{"compound": "gas-phase dissociation Al(iPr)Cl → AlCl + iPr", "method": "r2SCAN-D4//ωB97X-D3(BJ)", "remark": "not checked against measurements", "D_0 [eV]": 1.14}
{"compound": "non-symmetric 47° GB on (1 -1 0)_1/(-1 -5 2)_2 in the θ phase of CuAl₂", "method": "LAK + Landauer transport", "remark": "the same calculation in r2SCAN missed its lab check on pure metals' clean boundaries", "RA product [fΩ m²]": 1.16, "average electron reflection coefficient, incident from the (1 -1 0) grain [%]": 49.8, "average electron reflection coefficient, incident from the (-1 -5 2) grain [%]": 52.5, "Landauer conductance per unit area [×10¹⁵ S/m²]": 0.4399}
{"compound": "InGaZnO₄ (amorphous, low density, 4.75 g/cm³)", "system": "O atom (bonded to 1 In and 2 Ga; 2.72 Å from the defect) at an O vacancy (charge 0; the missing O was bonded to 2 In and 1 Ga; nearest metals Ga at 1.6 Å, In at 1.8 Å, In at 2.4 Å, Ga at 3.4 Å and In at 3.6 Å)", "method": "HSE06 on r2SCAN geometries", "remark": "such values missed their lab check; a learned potential made the glass", "¹⁷O QCC (C_Q) [MHz]": 6.08}
{"compound": "amorphous SiO2 with 4.1 OH per nm²", "system": "MoO2Cl2 adsorbed on a full inhibitor layer of trimethoxy(phenyl)silane (bound by SiPh(OMe)3 + H* → SiC8H11O2* + CH4O; 2.1 per nm²), less one molecule per cell,, 1.45 nm² cell", "method": "transition-state theory on rev-vdW-DF2//r2SCAN+rVV10", "remark": "not checked against measurements; one patch of a glass that a learned potential made; the reference layer relaxed to a lower form; the slab has a lower form; with estimated vibrations", "Arrhenius activation energy Ea,des for desorption of the intact molecule, T = 400 °C [eV]": 0.78, "log10 of the rate coefficient for molecular desorption in s⁻¹ at 250 °C": 10.1, "log10 of the rate coefficient for molecular desorption in s⁻¹ at 400 °C": 11.9, "log10 of the rate coefficient for molecular desorption in s⁻¹ at 550 °C": 12.9}
{"compound": "Ru", "space_group": "P6₃/mmc", "system": "substitutional Cl atom", "method": "RPBE + defect scattering theory", "Δρ0,avg/c in the dilute limit [μΩ cm per at.%]": 9.54}
{"compound": "Hf₂PdSb₃", "space_group": "P-4m2", "system": "cell and coordinates from the r²SCAN meta-GGA", "method": "LAK + Boltzmann transport with a constant mean free path", "remark": "the same calculation in r2SCAN missed its lab check; so anisotropic that a polycrystal's value can lie far from the mean", "Hall carrier density at 295 K from the absolute value of the average Hall coefficient [×10²² cm⁻³]": 1.18, "Hall mobility μH at 295 K per nanometer of mean free path [cm² V⁻¹ s⁻¹]": 2.63}
{"compound": "L12 TaIr3", "space_group": "Pm-3m", "method": "hybrid DFT (HSE06)", "remark": "not checked against measurements", "Fermi surface area (both spin channels included) [Å⁻²]": 20.1, "average Fermi velocity [×10⁵ m/s]": 9.27, "electronic density of states at the Fermi energy, N(EF) [states/(eV atom)]": 0.213}
{"compound": "the gas-phase dissociation GeMe(NMe2) → GeMe + NMe2", "method": "PBE0-D3(BJ)//ωB97X-D3(BJ)", "remark": "not checked against measurements", "D_0 [eV]": 3.18}
{"compound": "rupture of the Si–N linkage of Si(OH)₃–NH₂ (a molecular model of silicon nitride) on reaction with the F⁻ ion in water", "system": "1 further explicit water, etchant at 1 mol/L, associative path", "method": "DLPNO-CCSD(T)/CBS//B3LYP-D4 plus ωB97M-V/SMD solvation", "remark": "this method missed its lab check; with so few waters the separated reactants lie too high, so the etchant seems too reactive", "G(reactant complex) − G(separated reactants) at 25 °C [kJ/mol]": -9.9, "G(TS1) − G(separated reactants) for Si–F formation at 25 °C [kJ/mol]": 9.0, "Gibbs free energy of the first intermediate (adduct) relative to the separated reactants at 25 °C [kJ/mol]": -8.7, "G(TS2) − G(separated reactants) for H transfer at 25 °C [kJ/mol]": 13.4, "second-intermediate free energy referenced to the free reactants (adduct, 25 °C) [kJ/mol]": 4.8, "ΔG(separated reactants → adduct IM3) at 25 °C [kJ/mol]": -5.2}
{"compound": "anatase TiO₂(101) after fluorination to 10.3 F nm⁻²", "system": "reaction Ti* + F* + HCl(g) → TiCl* + HF(g) at a top Ti atom (originally bonded to 4 O and 2 F), in-plane supercell area: 1.16 nm2", "method": "ωB97M-V//r2SCAN+rVV10", "remark": "not checked against measurements", "reaction energy of the ligand's uptake [eV]": 0.24}
{"compound": "free-standing θ-Al₂O₃(100) slab (C2/m) with 5 cation layers", "system": "indices based on a 11.8 × 2.9 × 5.6 Å unit cell, bare surfaces", "method": "HSE06 on r2SCAN+rVV10 geometries", "remark": "this method missed its lab check; the k-mesh can miss a band edge", "ionisation potential from the bulk valence band maximum at the higher-vacuum-level face [eV]": 10.48, "ionisation energy from the bulk band edge (face with the lower vacuum level) [eV]": 7.81}
{"compound": "aqueous cleavage of the Sb-O bond of Sb(OH)2-OSb(OH)2 (a cluster model of the native oxide of a III-V compound of Sb) by HF", "system": "3 extra explicit H2O, [etchant] = 1 M, associative pathway", "method": "LC-ωPBE-D3(BJ)/SMD//B3LYP-D4", "remark": "this method missed its lab check; the change with temperature is unreliable", "decadic logarithm of the Eyring–Polanyi rate per bond in s⁻¹ at 80 °C with etchant at 1 mol dm⁻³": 6.2}
{"compound": "gas-phase reaction Ge(OtBu)2 → Ge(OH)(OtBu) + Me2C=CH2", "method": "r2SCAN-D4//PBE0-D3(BJ)", "remark": "not checked against measurements", "molar enthalpy of reaction, Δ_rH_m, at 298 K [kJ/mol]": 57.2}
{"compound": "gaseous SnH3(NHtBu)⁻", "system": "doublet, anion of: (tert-butylamido)trihydridotin", "method": "ωB97X-D3(BJ)", "remark": "the ion is at best metastable", "min. Sn-H distance (centre to ligand) [Å]": 1.752, "maximum Sn–H distance (central atom to ligand) [Å]": 1.868, "r(Sn-N) [Å]": 2.260, "narrowest H–Sn–H angle [deg]": 95, "max. bond angle H-Sn-H [deg]": 103, "smallest H–Sn–N bond angle [deg]": 88}
{"compound": "[Au(C₆H₅N₃)(H₂O)₃]3+ (solvent: water)", "system": "square planar, singlet, ligand bound by 1 ring N, protonated at ring N; ligand, in any protonation state: benzotriazole", "method": "ωB97M-V/SMD//B3LYP-D4 with no outer waters", "IAO partial charge of Au [e]": 1.57, "intrinsic atomic orbital charge on the benzotriazole ligand [e]": 0.48, "mean IAO charge of the aqua ligands [e]": 0.31, "partial charge on the most positive H atom from intrinsic atomic orbital analysis [e]": 0.484}
{"compound": "monoclinic (P21/c) HfO2 with Ta on 6.25% of the cation sites and N on 3.12% of the anion sites", "system": "stress-free, one quasi-random Hf30Ta2O62N2 cell", "method": "r2SCAN+rVV10", "mass density ρ [g cm⁻³]": 10.234, "effective phonon frequency of the polar modes [1/cm]": 348}